First-principles data

crystal	symmetry	system	experiment	theory	result
ScIr(BO3)2	R-3	temperature: 300	-	Boltzmann equation in the hybrid HSE06	mean lattice thermal conductivity in HSE06 at 300 K 25.2 W/(m K); lattice thermal conductivity in its worst direction at 300 K by the Boltzmann equation in HSE06 18.63 W/(m K); ratio of the best direction's lattice thermal conductivity to the worst's at 300 K by the Boltzmann equation in HSE06 1.53; mean width of the phonons, as a share of their frequency, at 300 K by the Boltzmann equation in HSE06 0.80 %; share of the lattice thermal conductivity that is tunnelling between modes at 300 K by the Boltzmann equation in HSE06 1.01 %
MgGa2GeSb4	I-42m	-	-	r2SCAN+rVV10	formation energy -0.1 eV per atom
4H-Si	-	-	-	r²SCAN	formation energy 0.0 eV per atom
Nb2VO4	P1, triclinic	-	-	r2SCAN+U	volume 13 Å³ per atom
wurtzite AlAs	P63mc, hexagonal	-	-	HSEsol	magnetic moment 0.0 μB per atom
NaScTiO4	Pnma	-	-	r²SCAN	formation energy -3.2 eV per atom
Ba2Sr2Ga5AlO12Te	C2, monoclinic	-	-	r²SCAN	volume 20 Å³ per atom
Zn3CoS4	I-42m, tetragonal	temperature: 300, mass of: Co, mass: 112.4	-	Boltzmann equation in r2SCAN, with Co's mass set to 112.4	mean width of the phonons, as a share of their frequency, at 300 K by the Boltzmann equation in r2SCAN, with one element's mass changed 1.16 %; share of the lattice thermal conductivity that is tunnelling between modes at 300 K by the Boltzmann equation in r2SCAN, with one element's mass changed 0.34 %; share of the heat-carrying phonons' scattering that is by four-phonon collisions at 300 K by the Boltzmann equation in r2SCAN, with one element's mass changed 22.5 %; free path beyond which half of the heat is carried at 300 K by the Boltzmann equation in r2SCAN, with one element's mass changed 418.9 nm
ordered ReSe0.5S1.5	P-1, triclinic	-	-	r2SCAN+rVV10	free path beyond which half of the heat is carried at 300 K by the Boltzmann equation in r2SCAN 194.0 nm; mean lattice thermal conductivity with one isotope of each element at 300 K by the Boltzmann equation in r2SCAN 35.57 W/(m K); share of the heat-carrying phonons' scattering that is by four-phonon collisions at 300 K by the Boltzmann equation in r2SCAN 2.0 %
ordered Mg2Ge0.5Si0.5	Cmmm, orthorhombic	-	-	r²SCAN	density 2.22 g/cm³; energy above competing phases 217 meV/atom; cohesive energy 2.63 eV/atom; states at Fermi level 0.09 per eV per atom
Mg2AlSbN4	I-4, tetragonal	-	-	r²SCAN	volume 13 Å³ per atom
Sc4MgPdAu9	I4, tetragonal	-	-	r²SCAN	resistivity at 300 K of a square wire 8 nm wide in r2SCAN 33.0 μΩ cm
CuPt2AuO6	Cmmm, orthorhombic	-	-	r2SCAN+U	density 10.38 g/cm³; energy above competing phases 96 meV/atom; states at Fermi level 0.32 per eV per atom
Sr2Y4Cu2Fe2O13	C2/c, monoclinic	-	-	r2SCAN+U	bulk modulus 139 GPa
C14 MgCo2	P63/mmc, hexagonal	-	-	r²SCAN	largest atomic moment 1.89 μB; magnetisation 0.96 T; size of the spin polarisation at Fermi level 62 %; lead of parallel spins over the best other order 67 meV per magnetic atom
FeAlN2	I-42d	-	-	r²SCAN	theoretical band gap 1.8 eV
BaMgSn2Te2O12	P312, trigonal	-	-	r²SCAN	formation energy -1.9 eV per atom
Na5VS4	Pbca, orthorhombic	-	-	HSE06	theoretical band gap 2.8 eV
Bi5Te4	P-3m1, trigonal	start: r²SCAN	-	G0W0@r2SCAN	lifetime of electrons at 2 eV by G0W0 6.8 fs; inelastic mean free path of electrons at 2 eV by G0W0 4.7 nm; lifetime of holes at 2 eV by G0W0 13.7 fs; inelastic mean free path of holes at 2 eV by G0W0 8.7 nm; inelastic mean free path of electrons at 5 eV by G0W0 2.3 nm
Sr16CoCuSi30	Pmm2, orthorhombic	-	-	r2SCAN+rVV10	density 3.66 g/cm³; energy above competing phases 61 meV/atom; cohesive energy 4.26 eV/atom; states at Fermi level 0.46 per eV per atom
double perovskite Ca2AlNbO6	-	-	-	HSE06	volume 11 Å³ per atom
tetragonal CrB(112) slab	-	NM calculation	CrB (Cmcm): work function = 3.03 eV (298 K)	PBEsol	work function 5.1 eV
InIrS3	R-3, rhombohedral	-	-	r2SCAN+rVV10	volume 19 Å³ per atom
hawleyite (CdS)	-	temperature: 300	CdS (P63mc): thermal conductivity = 20 W/(m K) (300 K, approximate)	Boltzmann equation in r2SCAN	mean lattice thermal conductivity in r2SCAN at 300 K 15.2 W/(m K); lattice thermal conductivity in its worst direction at 300 K by the Boltzmann equation in r2SCAN 15.16 W/(m K); ratio of the best direction's lattice thermal conductivity to the worst's at 300 K by the Boltzmann equation in r2SCAN 1.00; mean width of the phonons, as a share of their frequency, at 300 K by the Boltzmann equation in r2SCAN 0.80 %; share of the lattice thermal conductivity that is tunnelling between modes at 300 K by the Boltzmann equation in r2SCAN 0.69 %
Cs2Li2HfO4	Cmce	-	-	r²SCAN	lattice thermal conductivity in its best direction at 300 K by the Boltzmann equation in r2SCAN 0.81 W/(m K)
MgPt3O6	Cmmm	temperature: 300	-	r²SCAN	lattice thermal conductivity in its best direction at 300 K by the Boltzmann equation in r2SCAN 37.49 W/(m K); mean lattice thermal conductivity with one isotope of each element at 300 K by the Boltzmann equation in r2SCAN 30.36 W/(m K); share of the heat-carrying phonons' scattering that is by four-phonon collisions at 300 K by the Boltzmann equation in r2SCAN 7.0 %; free path beyond which half of the heat is carried at 300 K by the Boltzmann equation in r2SCAN 108.7 nm; lattice thermal conductivity along a at 300 K by the Boltzmann equation in r2SCAN 30.47 W/(m K); lattice thermal conductivity along b at 300 K by the Boltzmann equation in r2SCAN 22.00 W/(m K)
Sc3As2Te(0001) slab	P63/mmc, hexagonal	-	-	r²SCAN	surface energy 1.0 J/m²
CsCu2Br3	Cmcm, orthorhombic	temperature: 600, bands: hse06, doping: 21	-	r2SCAN's bands fitted to HSE06's (with spin-orbit coupling)	band gap of the bands used, in HSE06 with spin-orbit coupling, negative for an overlap 3.06 eV
Lu3Au3Sb4	I-43d, cubic	temperature: 600, bands: hse06, carriers: holes, doping: 19	-	strained cells' stresses (r2SCAN+rVV10)	longitudinal modulus, as AMSET was given it 154 GPa
Zn2BeS3	P-4m2	-	-	HSE06	volume 18 Å³ per atom
HfCdAl38Sb40	P-42m, tetragonal	-	-	r2SCAN+rVV10	volume 29 Å³ per atom
ScHf3S6	C2/m	-	-	r2SCAN+rVV10	density 6.45 g/cm³; energy above competing phases 1 meV/atom; cohesive energy 6.18 eV/atom; states at Fermi level 0.42 per eV per atom